First-principles data

With DD-RSH-CAM, we obtain for Ba on Nb's site in ferroelectric LiNbO3 [R3c] a maximum stable charge state, q_max of 3 e and a lowest stable charge state of -3 e. With DD-RSH-CAM, we obtain for Sb on P's site in InAlP2 [P-4m2] a maximum stable charge state, q_max of 1 e and a lowest stable charge state of 0.00 e. Calculations on substitutional As on the Mg site in orthorhombic ordered Mg₀.₅Zn₀.₅O [Pmc2₁, orthorhombic] (chemically ordered alloy) with r²SCAN with HSE06 band edges (remark: a further charge may be stable) yield a maximum stable charge state, q_max of 3 e and a lowest stable charge state of 1 e. Calculations on N at an interstitial site in rhombohedral Bi₂Se₃ with HSE06 (remark: a lower state may be missing; a charge may not be stable; a further charge may be stable; this method missed its lab check) yield a maximum stable charge state, q_max of 3 e. Calculations on substitutional vanadium on the Mg site in tetragonal F₂Mg with r²SCAN with HSE06 band edges (remark: this method missed its lab check) yield a maximum stable charge state, q_max of 2 e and a lowest stable charge state of 0.00 e. With r²SCAN with HSE06 band edges, we obtain for substitutional Ru on the C site in orthorhombic CN₄Si₂ [Aea2, orthorhombic] (remark: a further charge may be stable; the carriers may be the host's own; a charge may not be stable) a maximum stable charge state, q_max of 2 e and a lowest stable charge state of -4 e. Calculations on substitutional Pt on the Ge site in triclinic ordered GeSe₀.₂₅S₀.₇₅ [P1̄, triclinic] (ordered alloy, 2i site coordinated by 2 S and 1 Se, mean distance 2.48 Å) with r²SCAN+rVV10 with HSE06 band edges (remark: a further charge may be stable) yield a maximum stable charge state, q_max of 1 e. With HSE06, we obtain for substitutional Sc on the As site in monoclinic As₂Se₃ [P2₁/c, monoclinic] (occupying 4e with 3 Se neighbours at an average 2.42 Å) (remark: a charge may not be stable; a further charge may be stable) a maximum stable charge state, q_max of 2 e and a lowest stable charge state of -1 e.